Calculated properties

We ran RPBE + dilute-defect thermodynamics on WSi2 (space group I4/mmm) (0.2 at% Si above stoichiometry) (remark: the same calculation in r2SCAN missed its lab check on diffusion in compounds; a lower path may exist; may not be converged with the cell's size) and found that its effective activation energy at 300 °C of diffusion by the Si antisite-vacancy pair, formation plus migration (along c) is 6.96 eV, its effective activation energy at 300 °C of diffusion by the W antisite-vacancy pair, formation plus migration (along c) is 11.34 eV, its effective activation energy at 300 °C of diffusion by the divacancy, formation plus migration (along c) is 7.51 eV and its effective activation energy at 300 °C of diffusion by the W interstitial, formation plus migration (along c) is 13.32 eV.